| Formula | System | Method | Remark | Result |
|---|---|---|---|---|
| unsupported 6-cation-layer HfO2 (100) slab cleaved from the antipolar Pbca phase | indexed to lattice parameters 10.0, 5.2 and 5.0 Å, peroxo groups on both faces, from 2 added O per 26 Å² cell on each | LDA on r²SCAN+rVV10 geometries | not checked against measurements | surface energy γ (mean of both faces, relative to the crystal and free O2 at 0 K) 1.9 J/m2; E − E_ref (ref.: bulk monoclinic P21/c with isolated O2 at 0 K) 549.1 meV per cation; E(parent bulk) − E(monoclinic P21/c bulk) 28.9 meV per cation; E_ads per O bound as peroxide (vs. bare film + O2, negative if favorable) -0.219 eV; abs(E_vac(top face) − E_vac(bottom face)) 1.16 eV |
| amorphous multicomponent oxide with In, Ga and Zn cations in a mole ratio of 3:1:2 | 96 O atoms, quenched, defect-free, sample ID 4 | r²SCAN with semicore states | such values missed their lab check; a learned potential made the glass | mean absolute ¹⁷O NQCC (C_Q) over all O nuclei 3.32 MHz; magnitude of the ¹⁷O quadrupole coupling constant C_Q averaged over the 34 atoms with 3 metal nearest neighbors 4.63 MHz; magnitude of the ¹⁷O quadrupole coupling constant C_Q averaged over the 61 atoms with 4 metal nearest neighbors 2.61 MHz |